We ran r2SCAN+rVV10 on t-phase (P42/nmc) Hf0.5Zr0.5O2 with La and Si dopants on 6.25% and 3.12% of the cation sites and compensating vacancies on 1.56% of the O sublattice (zero pressure, one Zr15Hf14La2SiO63 SQS) (remark: not checked against measurements; the tetragonal cell is distorted, and is tetragonal only on average) and found that its arithmetic mean of the Voigt and Reuss bulk moduli is 199 GPa and its Hill-averaged shear modulus is 62 GPa.
We ran r2SCAN+rVV10 on P21/c HfO2 doped with 12.5% Si on cation sites, the dopants filling adjacent cation planes in turn perpendicular to the b axis of the polar phase (Hf28Si4O64 periodic cell, no epitaxial constraint, relaxed lattice) (remark: not checked against measurements; the monoclinic phase is strongly distorted) and found that its arithmetic mean of the Voigt and Reuss bulk moduli is 214 GPa and its Hill-averaged shear modulus is 94 GPa.
When polar orthorhombic (Pca21) ZrO2 with Sr on 3.12% of the cation sites and Mo on 3.12% of the cation sites (stress-free, one quasi-random Zr30SrMoO64 cell) is calculated with DFT-LDA (remark: not checked against measurements), the arithmetic mean of the Voigt and Reuss bulk moduli is 209 GPa and the Hill-averaged shear modulus is 103 GPa.
When oxygen-deficient ferroelectric o-phase Hf0.5Zr0.5O2 (Pca2_1), uncompensated, O-site vacancy fraction 4.69% (zero pressure, one Hf16Zr16O61 SQS) is calculated with DFT (PBEsol) (remark: not checked against measurements), the arithmetic mean of the Voigt and Reuss bulk moduli is 200 GPa and the Hill-averaged shear modulus is 103 GPa.
When polar orthorhombic (Pca21) ZrO2 with Ce on 25% of the cation sites (stress-free, one quasi-random Zr24Ce8O64 cell) is calculated with r2SCAN+rVV10 (remark: not checked against measurements; the polar phase is strongly distorted), the arithmetic mean of the Voigt and Reuss bulk moduli is 209 GPa and the Hill-averaged shear modulus is 87 GPa.
We ran DFT (r2SCAN) on Sn-substituted Pca2₁ ZrO2, 3.12% of cation sites (zero pressure, one Zr31SnO64 SQS) (remark: not checked against measurements) and found that its arithmetic mean of the Voigt and Reuss bulk moduli is 193 GPa and its Hill-averaged shear modulus is 104 GPa.
When polar orthorhombic (Pca2_1) HfO2, Y on 6.25% of cation sites, Ti on 3.12% of cation sites, compensating O vacancies on 1.56% of O sites (zero pressure, one Hf29Y2TiO63 SQS) is calculated with hybrid DFT (HSE06) (remark: not checked against measurements), the arithmetic mean of the Voigt and Reuss bulk moduli is 198 GPa and the Hill-averaged shear modulus is 104 GPa.
We ran DFT (r2SCAN) on Pca2₁ Hf0.5Zr0.5O2 with 12.5% In on cation sites, compensated by vacancies on 3.12% of O sites (zero pressure, one Hf14Zr14In4O62 SQS) (remark: not checked against measurements) and found that its arithmetic mean of the Voigt and Reuss bulk moduli is 195 GPa and its Hill-averaged shear modulus is 85 GPa.
When polar orthorhombic (Pca21) HfO2 with Si on 6.25% of the cation sites (stress-free, one quasi-random Hf30Si2O64 cell) is calculated with hybrid DFT (HSE06) (remark: not checked against measurements; uncertain, as one strain is very soft), the arithmetic mean of the Voigt and Reuss bulk moduli is 152 GPa and the Hill-averaged shear modulus is 71 GPa.
We ran DFT (r2SCAN) on Pca2₁ ZrO2 with 6.25% Lu on cation sites, compensated by vacancies on 1.56% of O sites (zero pressure, one Zr30Lu2O63 SQS) (remark: not checked against measurements) and found that its arithmetic mean of the Voigt and Reuss bulk moduli is 203 GPa and its Hill-averaged shear modulus is 99 GPa.
We ran DFT (PBEsol) on Ti-substituted Pca2₁ Hf0.5Zr0.5O2, 6.25% of cation sites (zero pressure, one Hf15Zr15Ti2O64 SQS) (remark: not checked against measurements) and found that its arithmetic mean of the Voigt and Reuss bulk moduli is 196 GPa and its Hill-averaged shear modulus is 104 GPa.
When Lu,Nb-codoped polar orthorhombic ZrO2 (Pca2₁) with 12.5% Lu and 12.5% Nb on the cation sites (zero pressure, one Zr24Lu4Nb4O64 SQS) is calculated with DFT-LDA (remark: not checked against measurements), the arithmetic mean of the Voigt and Reuss bulk moduli is 213 GPa and the Hill-averaged shear modulus is 106 GPa.
When monoclinic P21/c Hf0.5Zr0.5O2 co-doped with Y (3.12%) and Ta (3.12%) on the cation sublattice (zero pressure, one Hf15Zr15YTaO64 SQS) is calculated with r2SCAN+rVV10 (remark: not checked against measurements), the arithmetic mean of the Voigt and Reuss bulk moduli is 175 GPa and the Hill-averaged shear modulus is 98 GPa.
We ran DFT-LDA on polar orthorhombic (Pca2_1) ZrO2, La on 6.25% of cation sites, Ce on 3.12% of cation sites, compensating O vacancies on 1.56% of O sites (zero pressure, one Zr29La2CeO63 SQS) (remark: not checked against measurements) and found that its arithmetic mean of the Voigt and Reuss bulk moduli is 213 GPa and its Hill-averaged shear modulus is 94 GPa.
We ran r2SCAN+rVV10 on Mg,Ta-codoped polar orthorhombic HfO2 (Pca2₁) with 6.25% Mg and 12.5% Ta on the cation sites (zero pressure, one Hf26Ta4Mg2O64 SQS) (remark: not checked against measurements) and found that its arithmetic mean of the Voigt and Reuss bulk moduli is 211 GPa and its Hill-averaged shear modulus is 114 GPa.
We ran r2SCAN+rVV10 on Pca2₁ Hf0.5Zr0.5O2:N (6.25% anion-site substitution, 3.12% of O sites vacant for charge compensation) (zero pressure, one Hf16Zr16O58N4 SQS) (remark: not checked against measurements) and found that its arithmetic mean of the Voigt and Reuss bulk moduli is 221 GPa and its Hill-averaged shear modulus is 102 GPa.
We ran hybrid DFT (HSE06) on Pca2_1 HfO2:Si with 3.12% Si on the cation sublattice and 1.56% uncompensated O vacancies on the O sublattice (zero pressure, one Hf31SiO63 SQS) (remark: not checked against measurements) and found that its arithmetic mean of the Voigt and Reuss bulk moduli is 204 GPa and its Hill-averaged shear modulus is 107 GPa.
When monoclinic (P21/c) HfO2 with Al on 12.5% of the cation sites and F on 6.25% of the anion sites (stress-free, one quasi-random Hf28Al4O60F4 cell) is calculated with r2SCAN+rVV10 (remark: not checked against measurements), the arithmetic mean of the Voigt and Reuss bulk moduli is 214 GPa and the Hill-averaged shear modulus is 92 GPa.
We ran hybrid DFT (HSE06) on Gd,Ta-codoped polar orthorhombic Hf0.5Zr0.5O2 (Pca2₁) with 12.5% Gd and 12.5% Ta on the cation sites (zero pressure, one Hf12Zr12Gd4Ta4O64 SQS) (remark: not checked against measurements) and found that its arithmetic mean of the Voigt and Reuss bulk moduli is 179 GPa and its Hill-averaged shear modulus is 99 GPa.
When polar orthorhombic (Pca21) ZrO2 with Nd on 6.25% of the cation sites and compensating vacancies on 1.56% of the O sites (stress-free, one quasi-random Zr30Nd2O63 cell) is calculated with DFT (PBEsol) (remark: not checked against measurements), the arithmetic mean of the Voigt and Reuss bulk moduli is 196 GPa and the Hill-averaged shear modulus is 93 GPa.
When Pca2₁ ZrO2 with 6.25% Mn on cation sites, compensated by vacancies on 3.12% of O sites (zero pressure, one Zr30Mn2O62 SQS) is calculated with DFT (r2SCAN) (remark: not checked against measurements), the arithmetic mean of the Voigt and Reuss bulk moduli is 192 GPa and the Hill-averaged shear modulus is 92 GPa.
When HfO2 in the monoclinic P21/c phase with cation-site fractions of 6.25% Y and 6.25% Gd and a compensating O-site vacancy fraction of 3.12% (zero pressure, one Hf28Y2Gd2O62 SQS) is calculated with r2SCAN+rVV10 (remark: not checked against measurements), the arithmetic mean of the Voigt and Reuss bulk moduli is 191 GPa and the Hill-averaged shear modulus is 93 GPa.
When Hf0.5Zr0.5O2 with the monoclinic P21/c structure, Ga acceptors on 12.5% of the cation sublattice, O-site vacancies (3.12%) providing charge compensation (zero pressure, one Hf14Zr14Ga4O62 SQS) is calculated with r2SCAN+rVV10 (remark: not checked against measurements), the arithmetic mean of the Voigt and Reuss bulk moduli is 203 GPa and the Hill-averaged shear modulus is 89 GPa.
When polar orthorhombic (Pca21) HfO2 with Nd on 18.8% of the cation sites and compensating vacancies on 4.69% of the O sites (stress-free, one quasi-random Hf26Nd6O61 cell) is calculated with hybrid DFT (HSE06) (remark: not checked against measurements; the polar phase is strongly distorted), the arithmetic mean of the Voigt and Reuss bulk moduli is 198 GPa and the Hill-averaged shear modulus is 91 GPa.
We ran DFT (PBEsol) on Pca2₁ ZrO2 with 6.25% Al on cation sites, compensated by vacancies on 1.56% of O sites (zero pressure, one Zr30Al2O63 SQS) (remark: not checked against measurements) and found that its arithmetic mean of the Voigt and Reuss bulk moduli is 189 GPa and its Hill-averaged shear modulus is 78 GPa.
We ran r2SCAN+rVV10 on monoclinic (P21/c) HfO2 with La on 6.25% of cation sites and F on 3.12% of anion sites (zero pressure, one Hf30La2O62F2 SQS) (remark: not checked against measurements) and found that its arithmetic mean of the Voigt and Reuss bulk moduli is 170 GPa and its Hill-averaged shear modulus is 89 GPa.
When Sc,Nb-codoped polar orthorhombic ZrO2 (Pca2₁) with 6.25% Sc and 6.25% Nb on the cation sites (zero pressure, one Zr28Sc2Nb2O64 SQS) is calculated with DFT-LDA (remark: not checked against measurements), the arithmetic mean of the Voigt and Reuss bulk moduli is 220 GPa and the Hill-averaged shear modulus is 109 GPa.
We ran r2SCAN+rVV10 on tetragonal (P42/nmc) ZrO2 with Y on 6.25% of the cation sites, Ga on 6.25% of the cation sites and compensating vacancies on 3.12% of the O sites (stress-free, one quasi-random Zr28Y2Ga2O62 cell) (remark: not checked against measurements) and found that its arithmetic mean of the Voigt and Reuss bulk moduli is 212 GPa and its Hill-averaged shear modulus is 75 GPa.
When Ce-substituted Pca2₁ Hf0.25Zr0.75O2, 6.25% of cation sites (zero pressure, one Zr23Hf7Ce2O64 SQS) is calculated with DFT (PBEsol) (remark: not checked against measurements), the arithmetic mean of the Voigt and Reuss bulk moduli is 208 GPa and the Hill-averaged shear modulus is 101 GPa.
When tetragonal (P42/nmc) HfO2 with La on 6.25% of the cation sites, Ce on 3.12% of the cation sites and compensating vacancies on 1.56% of the O sites (stress-free, one quasi-random Hf29La2CeO63 cell) is calculated with r2SCAN+rVV10 (remark: not checked against measurements; the tetragonal cell is distorted, and is tetragonal only on average), the arithmetic mean of the Voigt and Reuss bulk moduli is 215 GPa and the Hill-averaged shear modulus is 82 GPa.
When Pca2₁ HfO2 with Zr on 75% of cation sites, the dopants filling neighbouring cation planes one after another along a (Zr24Hf8O64 periodic cell, no epitaxial constraint, relaxed lattice) is calculated with DFT-LDA (remark: not checked against measurements), the arithmetic mean of the Voigt and Reuss bulk moduli is 228 GPa and the Hill-averaged shear modulus is 113 GPa.
We ran DFT (r2SCAN) on polar orthorhombic (Pca2_1) ZrO2, Gd on 3.12% of cation sites, Ga on 3.12% of cation sites, compensating O vacancies on 1.56% of O sites (zero pressure, one Zr30GdGaO63 SQS) (remark: not checked against measurements) and found that its arithmetic mean of the Voigt and Reuss bulk moduli is 199 GPa and its Hill-averaged shear modulus is 93 GPa.